Calculated properties

## gaseous InHFCl, name: chlorofluorohydridoindium
binary-encounter-Bethe (BEB) theory on G0W0 levels//ωB97X-D3(BJ) results
remark: not checked against measurements
energy of the electron-impact ionisation cross-section maximum: 86 eV

## gaseous TeMe, name: methyltellurium
binary-encounter-Bethe (BEB) theory on G0W0 levels//ωB97X-D3(BJ) results
remark: not checked against measurements
energy of the electron-impact ionisation cross-section maximum: 55 eV

## gaseous AlH(OH)2, name: hydridodihydroxoaluminium
binary-encounter-Bethe (BEB) theory on G0W0 levels//ωB97X-D3(BJ) results
remark: not checked against measurements
energy of the electron-impact ionisation cross-section maximum: 82 eV